| compound | space group | system | theory | remark | result |
|---|---|---|---|---|---|
| TiW2 | Fd-3m | neutral W vacancy, 24-atom cell | PBEsol | - | density of states within about 0.4 eV of the Fermi level 0.783 states/eV per atom |
| aluminium monoselenide | P6₃mc | nanosheet, 1-layer slab | HSE06@PBE | - | ionization energy 6.26 eV |
| InGaSe₂ | R3m | Cd replacing Ga (Cd(Ga)) (site 1 of 2), sublattice concentration 1/8 | rev-vdW-DF2 | - | substitution energy 0.76 eV |
| SnGeSb₄Te₈ | Pm | neutral vacant Sb site (Vac(Sb)) (site 3 of 4), 28-atom cell, chemical potentials of the pure elements | HSE06 | doubtful: it includes the strain energy of another functional's geometry | defect formation energy 1.11 eV |
| Cs₂Ga₂P₂O | C2/m | - | OFR2 | - | mean electron mass 0.33 m_e |
| NbWMo₂Se₈ | Cm | neutral H interstitial defect (Hᵢ), calculated in a cell of 24 atoms | rVV10 | - | density of states within about 0.4 eV of the Fermi level 0.372 states/eV per atom |
| Y₅InAl₄ | P4/mmm | neutral vacant Al site (Vac(Al)) (site 1 of 2), calculated in a cell of 40 atoms | MS0 | - | density of states within about 0.4 eV of the Fermi level 0.436 states/eV per atom |
| Rb2ZrBr6 | - | (111) film, about 12 Å thick (on the ordered crystal's own axes) | HSE06 | - | electron affinity 3.14 eV |
| FeCr₂Se₄ | C2/m | - | PBEsol | - | volume 16.8 Å³/atom |
| TiWCu | P4/nmm | (100) surface, 6.3 Å film | PBEsol | - | surface energy 3.05 J/m2 |
| Hf₂CoAu | P2₁/m | - | PBEsol | - | bulk modulus 158 GPa |
| Ti₃Ir₂Si₃ | Cmcm | neutral vacant Ti site (Vac(Ti)) (10-fold site), calculated in a cell of 48 atoms | r2SCAN | - | mean outward shift of the defect site's first shell of neighbours -0.032 Å; largest shift of a host atom 0.136 Å |
| Li2MoOF5 | Cm | - | HSE06 | doubtful | calculated widest gap near the Fermi level 3.316 eV |
| monoclinic barium bismuth oxide | C2/m | C replacing O (C(O)) (3-fold site), doped with 16.7% carbon | r2SCAN | - | lattice constant a 10.66 Å; lattice constant b 6.161 Å; mean distance from the doped site to its 2 nearest neighbours 2.204 Å; change in volume per atom 0.300 % |
| NiAu₂CuSn₂ | Immm | - | r²SCAN+rVV10 | doubtful: it includes the strain energy of another functional's geometry | energy of formation -0.11 eV/atom |
| K2VCl3F | Immm | (010) surface, 9.8 Å film | r²SCAN+rVV10 | not the ground state | largest spin moment on one atom 2.402 μB |
| indium monophosphide | - | (110) surface plane, d_slab = 18.7 Å | HSE06 | - | mean distance to the nearest neighbour 2.539 Å; distance between the film's outermost nuclei 17.12 Å; shortest distance between two atoms 2.510 Å |
| Ni₃Cu₇ | C2/m | (010) surface plane, d_slab = 3.5 Å | r2SCAN | - | work function 4.86 eV |
| Mg₂CdO₃ | P2/m | - | SevenNet-l3i5+D3(BJ) (machine-learned potential) | - | energy of formation -2.15 eV/atom |
| K₂YO₆I | Fm3̄m | - | PBEsol | without LO-TO splitting | top optical phonon 778 cm-1 |
| Al₄As₃Sb | Cm | In replacing Al (In(Al)) (site 3 of 6), sublattice concentration 1/24 | vdW-DF2 | doubtful: it includes the strain energy of another functional's geometry | substitution energy 0.80 eV |
| SrCuAs | P6̄m2 | (112̄0) surface plane, d_slab = 6.2 Å | LDA | doubtful: it includes the strain energy of another functional's geometry | surface energy 1.06 J/m2 |
| AlInN₂ | Cm | - | r2SCAN | - | volume 12.9 Å³/atom |
| IrWO₅ | Amm2 | - | PBEsol | - | density of states within about 0.4 eV of the Fermi level 0.279 states/eV per atom; shear modulus (Hill average) 90.63 GPa; Young's modulus (Hill average) 239.7 GPa; Poisson's ratio (Hill average) 0.322 |